{"formula": "amorphous Al2O3 on amorphous SiO2", "case": "Al atom (bonded to 4 O at 1.74 to 1.82 Å; 4.7 Å from the defect's centre; 1.9 Å into the amorphous Al2O3 from the interface) at interstitial H (charge +1; 1.9 Å into the amorphous SiO2 from the interface) in a stack", "xc": "HSE06 ΔSCF", "remark": "atoms' shifts narrowly missed their lab check; one small model of the interface; the frozen core made Al's shifts 12% off in test molecules", "defect-induced shift in the Al 2p binding energy of the same atom [eV]": 0.34}
{"formula": "AlN", "case": "N on the Al site (NAl), charge +2, atom: Al with 4 N at 1.85 to 2.05 Å, 3.1 Å from the defect", "xc": "PBEsol ΔSCF on r²SCAN geometries", "remark": "such values missed their lab check, which had only other elements", "ΔEB(Al 2p) relative to the perfect crystal [eV]": 1.19}
{"formula": "sapphire (Al2O3)", "case": "complex of C replacing O and N replacing O (CO–NO), charge +3, atom: Al with 4 O at 1.74 to 1.96 Å, 1 N at 1.99 Å and 1 C at 2.22 Å, 2.0 Å from the defect", "xc": "r²SCAN ΔSCF", "remark": "such values missed their lab check, which had only other elements", "ΔEB(Al 2p) relative to the perfect crystal [eV]": 1.53, "initial-state component of the aluminum 2p XPS chemical shift, referenced to the defect-free host [eV]": 1.62, "final-state contribution to the Al 2p core-level shift relative to the perfect crystal [eV]": -0.09}
{"formula": "amorphous InGaZnO4 with an amorphous Al2O3 overlayer", "case": "Al atom (bonded to 3 O at 1.72 to 1.77 Å and 1 N at 1.87 Å; bonded to the added N; 0.5 Å into the amorphous Al2O3 from the interface) at an O vacancy with added NH (charge +2; 1.4 Å into the amorphous InGaZnO4 from the interface) in a stack", "xc": "HSE06 ΔSCF", "remark": "atoms' shifts narrowly missed their lab check; one small model of the interface; includes a wider rearrangement of the stack; the passivant doesn't stay bonded at the defect; the frozen core made Al's shifts 12% off in test molecules", "defect-induced shift in the Al 2p binding energy of the same atom [eV]": 0.60}